First-principles data

At the r2SCAN meta-GGA level, YAM (Al2Y4O9) shows a D_calc of 4.51 g/cm^3, a signed distance to the hull of all other phases (positive above) of 20 meV atom⁻¹ and a cohesive energy E_c of 6.98 eV/atom. As measured, it has a density of 4.497 g/cm³ (ceramic, 99.5% dense, spark plasma sintered at 1800 C, Archimedes).

At the phonons alone in r²SCAN, at 300 K level, boron carbide (B13C2) shows a mean free path of conduction electrons at 300 K with the r2SCAN meta-GGA of 4.4 nm.

According to r2SCAN meta-GGA, PrCoGe [P4/nmm] has an E_form of -0.6 eV/atom.

At the r2SCAN meta-GGA level, Ir8Fe [I4/mmm, no. 139] shows a G of 205 GPa and a Young modulus of 512 GPa.

At the r2SCAN meta-GGA level, Sc5BiSb4 [C2/m] shows a D_calc of 5.93 g/cm^3, a signed distance to the hull of all other phases (positive above) of 4 meV atom⁻¹, a cohesive energy E_c of 4.32 eV/atom and a total density of states (TDOS) at E_F of 0.15 per eV per atom.

According to r2SCAN meta-GGA, NbScCa2O6 [P21/c, no. 14] has a lattice thermal conductivity along the a axis at 300 K from the Boltzmann transport equation with r2SCAN of 5.00 W/m·K, a b-axis lattice thermal conductivity at 300 K from the Boltzmann transport equation with r2SCAN of 4.73 W/m·K, a κ_L,c(300 K) from DFT (r2SCAN) + phonon BTE of 5.20 W/m·K, a κ-weighted median phonon MFP (r2SCAN, BTE, 300 K) of 27.3 nm, a κ_L (avg., isotopically pure, 300 K, r2SCAN-BTE) of 5.00 W/m·K and a relative weight of four-phonon processes in the scattering of heat-conducting phonons at 300 K (r2SCAN Boltzmann transport) of 10.7 %.

According to r²SCAN, from the optical spectrum, Ta6SiC3 [P21/m] has a plasma frequency of the Drude term of 2.51 eV.

According to r²SCAN with the gap of HSE06, with independent particles, IrZnSr2O6 [I4/m, no. 87] has a k_film(193 nm) of 1.07, a n_film(193 nm) of 2.36 and a thickness needed to block 193 nm light to OD 3 of 96 nm.

According to r²SCAN+U, double perovskite MnNiNd2O6 has a G of 85 GPa and a Young modulus of 220 GPa.

At the r²SCAN, at 300 K with vibrations level, CaZn2O3 [Cmc21] shows a phonon-corrected volume V at 300 K from the r2SCAN meta-GGA of 13.43 Å^3/atom.

At the HSE06 hybrid DFT level, IrCoCa2O6 [P21/c, no. 14] shows a calculated E_gap of 1.0 eV.

According to an optimally tuned hybrid (PBE-based), ZnMgGe2As4 [I-4, no. 82] has a tuned short-range exact-exchange admixture of 25.5 % and a WF spread Ω for the orbital used to tune the hybrid of 3.42 Å².